* SiC(110) [F-43m]/cubic PbF2(110): r2SCAN+rVV10 with HSE06 band edges E_v(SiC) - E_v(PbF2) 3.47 eV
* hexagonal CdS(11-20)/tetragonal CuInS2(101): r2SCAN+rVV10 with HSE06 band edges (remark: this method missed its lab check) E_v(CdS) - E_v(CuInS2) -0.90 eV, E_c(CdS) - E_c(CuInS2) 0.10 eV [observed: the interface of CdS with CuInS2 (chalcopyrite): valence band offset = 0.6 eV (in size, XPS)]
* cubic CuBr(110)/tetragonal Si3Ge(112) [diamond structure (110)]: HSE06 hybrid DFT (remark: not checked against measurements) E_v(CuBr) - E_v(Si3Ge) -0.64 eV, E_c(CuBr) - E_c(Si3Ge) 0.70 eV
* cubic AlP(110)/tetragonal CuGaSe2(110), coincidence cell 2: HSE06 hybrid DFT (remark: this method missed its lab check) E_v(AlP) - E_v(CuGaSe2) -0.67 eV, E_c(AlP) - E_c(CuGaSe2) 0.22 eV
* cubic SiC2N4(110)/cubic AlP(110): r2SCAN+rVV10 with HSE06 band edges E_v(SiC2N4) - E_v(AlP) -1.38 eV, E_c(SiC2N4) - E_c(AlP) 1.91 eV
* Cmce P(010) on Pmn21 AgCd2GaS4(100): r2SCAN+rVV10 with HSE06 band edges E_v(P) - E_v(AgCd2GaS4) 1.55 eV, E_c(P) - E_c(AgCd2GaS4) -0.28 eV
* cubic ZrOS(110)/cubic BP(110): r2SCAN+rVV10 with HSE06 band edges E_v(ZrOS) - E_v(BP) -1.66 eV, E_c(ZrOS) - E_c(BP) -0.13 eV
* tetragonal BaMoO4(001)/orthorhombic Na3AgO2(001): r2SCAN+rVV10 with HSE06 band edges E_v(BaMoO4) - E_v(Na3AgO2) -2.77 eV, E_c(BaMoO4) - E_c(Na3AgO2) 0.46 eV
* cubic GaSb(110)/rhombohedral Ga7Te10(01-12): r2SCAN+rVV10 with HSE06 band edges E_v(GaSb) - E_v(Ga7Te10) 0.55 eV, E_c(GaSb) - E_c(Ga7Te10) -0.33 eV
* Fd-3m MgAl2O4(110) on Fm-3m SrF2(110): r2SCAN+rVV10 with HSE06 band edges E_v(MgAl2O4) - E_v(SrF2) 1.93 eV, E_c(MgAl2O4) - E_c(SrF2) 0.13 eV
* orthorhombic As2O5(101)/rhombohedral GaF3(0001): r2SCAN+rVV10 with HSE06 band edges E_v(As2O5) - E_v(GaF3) 2.52 eV, E_c(As2O5) - E_c(GaF3) -1.46 eV
* cubic BeSe(110)/tetragonal CuGaS2(110), coincidence cell 2: r2SCAN+rVV10 with dielectric-dependent hybrid r2SCAN band edges (remark: this method missed its lab check) E_v(BeSe) - E_v(CuGaS2) -0.81 eV, E_c(BeSe) - E_c(CuGaS2) 0.81 eV
* InSe(0001) [P6_3/mmc]/tetragonal AgInS2(101): r2SCAN+rVV10 with HSE06 band edges E_v(InSe) - E_v(AgInS2) 0.40 eV, E_c(InSe) - E_c(AgInS2) 0.07 eV
* orthorhombic P(010)/monoclinic LaTaO4(100): r2SCAN+rVV10 with HSE06 band edges E_v(P) - E_v(LaTaO4) 2.52 eV, E_c(P) - E_c(LaTaO4) -2.09 eV
* cubic Xe(100)/tetragonal AgLaOS(102): r2SCAN+rVV10 with HSE06 band edges E_v(Xe) - E_v(AgLaOS) -3.15 eV, E_c(Xe) - E_c(AgLaOS) 1.43 eV
* hexagonal InN(10-10)/trigonal CaCd2Sb2(10-11): r2SCAN+rVV10 with HSE06 band edges E_v(InN) - E_v(CaCd2Sb2) -1.28 eV, E_c(InN) - E_c(CaCd2Sb2) -1.17 eV
* orthorhombic Cs2Se3(010)/tetragonal PbTiO3(100): r2SCAN+rVV10 with HSE06 band edges E_v(Cs2Se3) - E_v(PbTiO3) 0.78 eV, E_c(Cs2Se3) - E_c(PbTiO3) -0.44 eV
* tetragonal Cu2CdSiTe4(001)/tetragonal AgLaOS(001): r2SCAN+rVV10 with HSE06 band edges E_v(Cu2CdSiTe4) - E_v(AgLaOS) 0.24 eV, E_c(Cu2CdSiTe4) - E_c(AgLaOS) -1.01 eV
* tetragonal MgGeAs2(001)/tetragonal ZnSnAs2(100): r2SCAN+rVV10 (remark: not checked against measurements) E_v(MgGeAs2) - E_v(ZnSnAs2) -0.26 eV, E_c(MgGeAs2) - E_c(ZnSnAs2) 0.68 eV
* cubic GaSb(111)A/hexagonal MoSe2(0001): r2SCAN+rVV10 with HSE06 band edges E_v(GaSb) - E_v(MoSe2) 1.14 eV, E_c(GaSb) - E_c(MoSe2) 0.35 eV
* Fm-3m Rb2TeCl6(111) on P63mc InN(0001)A: r2SCAN+rVV10 with HSE06 band edges E_v(Rb2TeCl6) - E_v(InN) -1.80 eV, E_c(Rb2TeCl6) - E_c(InN) 0.59 eV
* cubic Sc2O3(100)/cubic Tl2PtCl6(100): r2SCAN+rVV10 with HSE06 band edges E_v(Sc2O3) - E_v(Tl2PtCl6) 0.12 eV, E_c(Sc2O3) - E_c(Tl2PtCl6) 3.24 eV
* F-43m CdTe(110) on P213 RuGe(110): r2SCAN+rVV10 with HSE06 band edges E_v(CdTe) - E_v(RuGe) -0.91 eV, E_c(CdTe) - E_c(RuGe) -0.16 eV
* Fm-3m Mg2Sn(110) on C2/c LaNbO4(110): r2SCAN+rVV10 with HSE06 band edges E_v(Mg2Sn) - E_v(LaNbO4) 4.17 eV, E_c(Mg2Sn) - E_c(LaNbO4) -1.05 eV